DFT results

formula  space group  functional  remark  bulk modulus [GPa]  experiment
Co<sub>3</sub>Fe  #139  MEAM (force field)  -  212  -
AlRuCa<sub>2</sub>O<sub>6</sub>  #225  PBEsol  not the ground state; doubtful  181  -
PtIrNb<sub>2</sub>Ca  #42  r2SCAN  -  144  -
Al<sub>5</sub>Cu<sub>2</sub>NiCoRu  #38  SevenNet-l3i5 (machine-learned potential)  -  163  -
V<sub>3</sub>Te  #223  PET-OMat-S (machine-learned potential)  -  155  -
PbSe  P63/mmc  r2SCAN  -  50  PbSe (clausthalite, Fm-3m): bulk modulus = 54 GPa
BaCuS2  P4/mmm  HSE06  -  55  -
TaTi5Fe2  P-4m2  MACE-MPA-0 (machine-learned potential)  -  129  -
Fe<sub>4</sub>ZrHf<sub>3</sub>  #123  MACE-MPA-0 (machine-learned potential)  -  144  -
Pd4AgAu3Zn2  Amm2  PET-OMAD-S (machine-learned potential)  -  160  -
Co<sub>6</sub>MnP<sub>4</sub>  #187  MACE-MPA-0 (machine-learned potential)  -  217  -
Ag<sub>3</sub>AsO<sub>4</sub> (silver arsenate)  #161  PBEsol  -  71  -